Simulation summary

C4H4N8O2 in P21/c, at 1.5 GPa / r2SCAN+D3(BJ) / lowest optical phonon at the zone centre (negative if imaginary): 61.62 cm⁻¹